{"compound": "surface reaction SiH4(ads) + F(ads) → SiH3(ads) + HF(ads) on Si-terminated HfSi(210) (lattice parameters b < c < a)", "method": "harmonic transition-state theory on RPBE//rev-vdW-DF2", "log10 of the forward rate constant in s⁻¹ (200 °C, per site at unit coverages)": -4.2, "log10 of the forward rate constant in s⁻¹ (300 °C, per site at unit coverages)": -1.1, "log10 of the forward rate constant in s⁻¹ (400 °C, per site at unit coverages)": 1.1, "log10 of the backward rate constant in s⁻¹ (300 °C, per site at unit coverages)": 10.7}
{"compound": "the reaction HCHO* → CH2* + O* on Ru(0001) precovered with 0.6 cymene per nm²", "system": "1.59 nm² cell, cymene: p-cymene", "method": "harmonic transition-state theory on optB88-vdW//rev-vdW-DF2", "remark": "the same calculation in rev-vdW-DF2 missed its lab check on clean surfaces' barriers", "log10 of the forward rate constant in s⁻¹ (200 °C)": 4.2, "log10 of the forward rate constant in s⁻¹ (300 °C)": 5.8, "log10 of the forward rate constant in s⁻¹ (400 °C)": 7.0, "log10 of the backward rate constant in s⁻¹ (300 °C, per site at unit coverages)": -4.1}
{"compound": "the reaction Si2Cl6* → 2 SiCl3* on Si-terminated CoSi2(111) precovered with 2.7 Me-amd per nm²", "system": "1.49 nm² cell, Me-amd: N,N'-dimethylacetamidinate", "method": "harmonic transition-state theory on RPBE//rev-vdW-DF2", "remark": "the layer has a lower arrangement that the search missed; the barrier may be too low, as DFT didn't follow the whole path; may be too fast, as any rise to the separated fragments isn't counted; the reactant is unbound in this method, so this means little", "log10 of the forward rate constant in s⁻¹ (200 °C)": 4.2, "log10 of the forward rate constant in s⁻¹ (300 °C)": 5.9, "log10 of the forward rate constant in s⁻¹ (400 °C)": 7.2}
{"compound": "HCOOH(ads) → HCO(ads) + OH(ads) on Cl-covered Rh(211), initial Cl coverage 5.6 atoms nm⁻²", "system": "surface cell area 1.07 nm²", "method": "harmonic transition-state theory on r²SCAN+rVV10//rev-vdW-DF2", "remark": "the same calculation in rev-vdW-DF2 missed its lab check on clean surfaces' barriers; the barrier may be too high, as the path starts above the reactants' lowest state; the layer rearranges into a higher form than its reference, and a lower one may exist; the slab's lower magnetic state isn't used", "log10 of the forward rate constant in s⁻¹ (200 °C)": 3.0, "log10 of the forward rate constant in s⁻¹ (300 °C)": 4.6, "log10 of the forward rate constant in s⁻¹ (400 °C)": 5.7, "log10 of the backward rate constant in s⁻¹ (300 °C, per site at unit coverages)": 7.2, "log10 of the reaction probability per collision from the gas (300 °C, if the layer doesn't block it)": -5.7}
{"compound": "the reaction BH2OCH(CH2N(CH3)2)(CH3)* → dmap* + BH2* on Ni(111)", "system": "dmap: 1-dimethylamino-2-propoxide", "method": "harmonic transition-state theory on r²SCAN+rVV10//rev-vdW-DF2", "remark": "the same calculation in rev-vdW-DF2 missed its lab check on barriers; a lower, chelated state may have been missed", "log10 of the forward rate constant in s⁻¹ (200 °C)": 3.3, "log10 of the forward rate constant in s⁻¹ (300 °C)": 4.9, "log10 of the forward rate constant in s⁻¹ (400 °C)": 6.1}
{"compound": "the reaction CCHCC(O)CH2CH2CC* → CH2C(O)CCHC* + CH2CC* on Ir(100)", "method": "harmonic transition-state theory on optB88-vdW//rev-vdW-DF2", "remark": "the same calculation in rev-vdW-DF2 missed its lab check on barriers", "log10 of the forward rate constant in s⁻¹ (200 °C)": 1.1, "log10 of the forward rate constant in s⁻¹ (300 °C)": 3.4, "log10 of the forward rate constant in s⁻¹ (400 °C)": 5.0, "log10 of the backward rate constant in s⁻¹ (300 °C, per site at unit coverages)": 1.2}
{"compound": "breakdown of CH2C(CH)CH2 already adsorbed on Hf/N-terminated HfN(100) into CH2CCH* and CH2*", "method": "harmonic transition-state theory on RPBE//rev-vdW-DF2", "log10 of the forward rate constant in s⁻¹ (200 °C)": -4.4, "log10 of the forward rate constant in s⁻¹ (300 °C)": -1.3, "log10 of the forward rate constant in s⁻¹ (400 °C)": 0.9, "log10 of the backward rate constant in s⁻¹ (300 °C, per site at unit coverages)": 2.2}
{"compound": "elementary step MoI2(ads) + H(ads) → MoI(ads) + HI(ads) on the Si-terminated (110) surface of Mo5Si3", "method": "harmonic transition-state theory on r²SCAN+rVV10//rev-vdW-DF2", "remark": "the same calculation in rev-vdW-DF2 missed its lab check on barriers; the path's real top is probably higher; only an estimate, as no saddle converged", "log10 of the forward rate constant in s⁻¹ (200 °C, per site at unit coverages)": -17.5, "log10 of the forward rate constant in s⁻¹ (300 °C, per site at unit coverages)": -12.1, "log10 of the forward rate constant in s⁻¹ (400 °C, per site at unit coverages)": -8.2, "log10 of the backward rate constant in s⁻¹ (300 °C, per site at unit coverages)": 11.1}
{"compound": "reaction Al(dmap)Cl2* → Al(dmap)Cl* + Cl* on Al/Cu-terminated θ-CuAl2(101)", "system": "dmap: 1-dimethylamino-2-propoxide", "method": "harmonic transition-state theory on rev-vdW-DF2", "remark": "this method missed its lab check on barriers", "log10 of the forward rate constant in s⁻¹ (200 °C)": 8.8, "log10 of the forward rate constant in s⁻¹ (300 °C)": 9.4, "log10 of the forward rate constant in s⁻¹ (400 °C)": 9.9, "log10 of the backward rate constant in s⁻¹ (300 °C, per site at unit coverages)": 8.5, "log10 of the reaction probability per collision from the gas (300 °C)": 0.0}
{"compound": "Mo(PF3)3(ads) → Mo(PF3)2(ads) + PF3(ads) on hexagonal MoSi2(10-11) (Si termination)", "method": "harmonic transition-state theory on optB88-vdW//rev-vdW-DF2", "remark": "the same calculation in rev-vdW-DF2 missed its lab check on barriers", "log10 of the forward rate constant in s⁻¹ (200 °C)": -2.7, "log10 of the forward rate constant in s⁻¹ (300 °C)": 0.1, "log10 of the forward rate constant in s⁻¹ (400 °C)": 2.2, "log10 of the backward rate constant in s⁻¹ (300 °C, per site at unit coverages)": 3.5}
{"compound": "the reaction Al(C2H5)3* → Al(C2H5)2* + C2H5* on Al/Ir-terminated IrAl(110) precovered with 2.9 PF3 per nm²", "system": "1.02 nm² cell", "method": "harmonic transition-state theory on optB88-vdW//rev-vdW-DF2", "remark": "the same calculation in rev-vdW-DF2 missed its lab check on clean surfaces' barriers; a bond is so stretched that an adsorbate may be little more than its pieces; an adsorbed state may be short-lived; it may split as it lands; the barrier may be far too high, as the path may not begin at the reactant's lowest pose; the saddle has no imaginary mode on a rigid slab; may be too fast, as any rise to the separated fragments isn't counted", "log10 of the forward rate constant in s⁻¹ (200 °C)": 8.9, "log10 of the forward rate constant in s⁻¹ (300 °C)": 9.5, "log10 of the forward rate constant in s⁻¹ (400 °C)": 10.0}
{"compound": "reaction Ru(chd)(CO)3* → Ru(chd)(CO)2* + CO* on Al-terminated RuAl(100) precovered with 16.1 H per nm²", "system": "1.61 nm² cell, chd: 1,3-cyclohexadiene", "method": "harmonic transition-state theory on rev-vdW-DF2", "remark": "this method missed its lab check on clean surfaces' barriers; the saddle has no imaginary mode on a rigid slab; the saddle is mainly another motion than the bond's breaking; may be too fast, as any rise to the separated fragments isn't counted", "log10 of the forward rate constant in s⁻¹ (200 °C)": 9.1, "log10 of the forward rate constant in s⁻¹ (300 °C)": 9.5, "log10 of the forward rate constant in s⁻¹ (400 °C)": 9.7, "log10 of the reaction probability per collision from the gas (300 °C, if the layer doesn't block it)": 0.0}
{"compound": "the reaction Ta(NH)F5* → Ta(NH)F4* + F* on N-terminated ε-TaN(10-11)", "method": "harmonic transition-state theory on rev-vdW-DF2", "remark": "this method missed its lab check on barriers", "log10 of the forward rate constant in s⁻¹ (200 °C)": 12.1, "log10 of the forward rate constant in s⁻¹ (300 °C)": 12.3, "log10 of the forward rate constant in s⁻¹ (400 °C)": 12.3, "log10 of the backward rate constant in s⁻¹ (300 °C, per site at unit coverages)": 1.0}
{"compound": "the reaction MoO2Cl2* → MoO2Cl* + Cl* on Mo(321) precovered with 12.6 NH per nm²", "system": "1.11 nm² cell", "method": "harmonic transition-state theory on r²SCAN+rVV10//rev-vdW-DF2", "remark": "the same calculation in rev-vdW-DF2 missed its lab check on clean surfaces' barriers; a bond is so stretched that an adsorbate may be little more than its pieces; it may split as it lands; the saddle has no imaginary mode on a rigid slab; may be too fast, as any rise to the separated fragments isn't counted", "log10 of the forward rate constant in s⁻¹ (200 °C)": 11.3, "log10 of the forward rate constant in s⁻¹ (300 °C)": 11.5, "log10 of the forward rate constant in s⁻¹ (400 °C)": 11.6}
{"compound": "surface step ZrF4* + H* → ZrF3* + HF* on the Al-terminated (110) surface of D0_23 ZrAl3", "method": "harmonic transition-state theory on rev-vdW-DF2", "remark": "this method missed its lab check on barriers; a lower minimum lies just before the saddle", "log10 of the forward rate constant in s⁻¹ (200 °C, per site at unit coverages)": -18.4, "log10 of the forward rate constant in s⁻¹ (300 °C, per site at unit coverages)": -12.6, "log10 of the forward rate constant in s⁻¹ (400 °C, per site at unit coverages)": -8.6}
{"compound": "dissociation of adsorbed SiH3CH3 into adsorbed SiH2CH3 and H on the Cl-covered, Si-terminated NbSi2(10-12) surface (9.1 Cl nm⁻²)", "system": "surface cell area 1.53 nm²", "method": "harmonic transition-state theory on rev-vdW-DF2", "remark": "this method missed its lab check on clean surfaces' barriers; the surface itself rearranges; an adsorbed state may be short-lived; the layer has a lower arrangement that the search missed; the layer rearranges into a higher form than its reference, and a lower one may exist; the search may have missed a lower arrangement of the layer; may include a further rebuilding of the surface; the barrier may be far too high, as the top wasn't joined to the reactant; getting through the layer probably has a higher barrier; no saddle, as the path falls straight to the products", "log10 of the forward rate constant in s⁻¹ (200 °C)": 6.8, "log10 of the forward rate constant in s⁻¹ (300 °C)": 7.4, "log10 of the forward rate constant in s⁻¹ (400 °C)": 7.9}
{"compound": "CH3NH2* dissociating to CH2NH2* + H* on Al/Cu-terminated η2-CuAl(001) (b < c < a)", "method": "harmonic transition-state theory on RPBE//rev-vdW-DF2", "log10 of the forward rate constant in s⁻¹ (200 °C)": -3.7, "log10 of the forward rate constant in s⁻¹ (300 °C)": -0.9, "log10 of the forward rate constant in s⁻¹ (400 °C)": 1.0, "log10 of the backward rate constant in s⁻¹ (300 °C, per site at unit coverages)": -0.7, "log10 of the reaction probability per collision from the gas (300 °C)": -11.2}
{"compound": "reaction Ni(CH2CHCH2)2* → Ni(CH2CHCH2)(CH2CCH2)* + H* on Ni-terminated δ-Ni2Si(100) (b < a < c) with 22.9 Ni per nm² preadsorbed", "system": "surface cell area 1.05 nm²", "method": "harmonic transition-state theory on rev-vdW-DF2", "remark": "this method missed its lab check on clean surfaces' barriers; close to its periodic image, so may depend on the cell's size; an adsorbed state may be short-lived; the program warned about an electronic state; only an estimate, as no saddle converged; may be too fast, as any rise to the separated fragments isn't counted", "log10 of the forward rate constant in s⁻¹ (200 °C)": 4.7, "log10 of the forward rate constant in s⁻¹ (300 °C)": 6.1, "log10 of the forward rate constant in s⁻¹ (400 °C)": 7.1}
{"compound": "the reaction Ni(iPr-dad)2* → Ni(iPr-dad)* + iPr-dad* on Ni/Si-terminated NiSi(111) precovered with 3.9 CH3 per nm²", "system": "1.54 nm² cell, iPr-dad: 1,4-diisopropyl-1,4-diazabutadiene", "method": "harmonic transition-state theory on r²SCAN+rVV10//rev-vdW-DF2", "remark": "the same calculation in rev-vdW-DF2 missed its lab check on clean surfaces' barriers; DFT didn't follow the whole path; may be too fast, as any rise to the separated fragments isn't counted", "log10 of the forward rate constant in s⁻¹ (200 °C)": -3.3, "log10 of the forward rate constant in s⁻¹ (300 °C)": -0.6, "log10 of the forward rate constant in s⁻¹ (400 °C)": 1.2, "log10 of the reaction probability per collision from the gas (300 °C, if the layer doesn't block it)": -11.8}
{"compound": "SiBr3CH3* scission to SiBr2CH3* + Br* on Si-terminated ZrSi2 (021) (axis convention c < a < b)", "method": "harmonic transition-state theory on RPBE//rev-vdW-DF2", "remark": "the saddle is mainly another motion than the bond's breaking; the reactant is unbound in this method, so this means little", "log10 of the forward rate constant in s⁻¹ (200 °C)": 6.7, "log10 of the forward rate constant in s⁻¹ (300 °C)": 7.7, "log10 of the forward rate constant in s⁻¹ (400 °C)": 8.3}
{"compound": "the reaction Mo((CH3)3CN)2(HN(CH3)2)(NH)* → Mo((CH3)3CN)2(NH)* + HN(CH3)2* on Mo/N-terminated β-Mo2N(001)", "method": "harmonic transition-state theory on RPBE//rev-vdW-DF2", "log10 of the forward rate constant in s⁻¹ (200 °C)": 9.7, "log10 of the forward rate constant in s⁻¹ (300 °C)": 10.3, "log10 of the forward rate constant in s⁻¹ (400 °C)": 10.7}
{"compound": "reaction OH* → H* + O* on Al/Rh-terminated RhAl(110) precovered with 5.9 Al(CH3) per nm²", "system": "surface cell area 1.01 nm²", "method": "harmonic transition-state theory on optB88-vdW//rev-vdW-DF2", "remark": "the same calculation in rev-vdW-DF2 missed its lab check on clean surfaces' barriers; the surface itself rearranges; the layer rearranges into a higher form than its reference, and a lower one may exist; only an estimate, as no saddle converged", "log10 of the forward rate constant in s⁻¹ (200 °C)": -4.5, "log10 of the forward rate constant in s⁻¹ (300 °C)": -1.5, "log10 of the forward rate constant in s⁻¹ (400 °C)": 0.6}
{"compound": "dissociation of adsorbed SiH2Cl2 into adsorbed SiH2Cl and Cl on the Ta-covered, Si-terminated TaSi2(10-12) surface (17.7 Ta nm⁻²)", "system": "surface cell area 1.53 nm²", "method": "harmonic transition-state theory on RPBE//rev-vdW-DF2", "remark": "the surface itself rearranges; an adsorbed state may be short-lived; it may split as it lands; the layer has a lower arrangement that the search missed; further bonds break past the saddle", "log10 of the forward rate constant in s⁻¹ (200 °C)": 12.6, "log10 of the forward rate constant in s⁻¹ (300 °C)": 12.6, "log10 of the forward rate constant in s⁻¹ (400 °C)": 12.6}
{"compound": "the reaction Co(CO)4* → Co(CO)3* + CO* on Al/Co-terminated CoAl(110) precovered with 4.4 CO per nm²", "system": "0.91 nm² cell", "method": "harmonic transition-state theory on r²SCAN+rVV10//rev-vdW-DF2", "remark": "the same calculation in rev-vdW-DF2 missed its lab check on clean surfaces' barriers; an adsorbed state may be short-lived; it may split as it lands; no saddle, as the path falls straight to the products; the slab's lower magnetic state isn't used; may be too fast, as any rise to the separated fragments isn't counted", "log10 of the forward rate constant in s⁻¹ (200 °C)": 10.5, "log10 of the forward rate constant in s⁻¹ (300 °C)": 10.9, "log10 of the forward rate constant in s⁻¹ (400 °C)": 11.2}